[PET-OMat-S (machine-learned potential)] Ca1 O2 in Immm, no. 71: mean atomic volume = 13.1 Å3/atom
[PBEsol] Rh4 Ru1 in I4/m, no. 87: bulk elastic modulus = 306 GPa
[MACE-MPA-0 (machine-learned potential)] Ca2AuO2Br in R-3m, (11-20) surface, 3.8 Å film: E_surf = 0.62 J/m2
[LDA] N2 O1 Zr2 in I4/mmm, no. 139, (100)-oriented surface, 12.0-Å-thick slab (remark: doubtful: it includes the strain energy of another functional's geometry): E_surf = 1.23 J/m2
[PBEsol] Hg1 In1 Mg1 Y1 in Imm2, no. 44: calculated energy band gap = 0.00 eV
[GAM] O7 Si2 V2 in C2/m, no. 12, substitutional In on the Si site, 1 out of 6 (remark: doubtful: it includes the strain energy of another functional's geometry): substitution energy = 4.50 eV
[HLE17] C2 Cs1 Pt1 Rb1 in P3m1, no. 156, (11-20)-oriented surface, 8.2-Å-thick slab: ionization potential (IP) = 3.01 eV
[SCAN+rVV10] Ga1 K1 Se2 in C2/c, no. 15, (001)-oriented surface, 5.4-Å-thick slab: calculated direct gap E_g,dir = 2.897 eV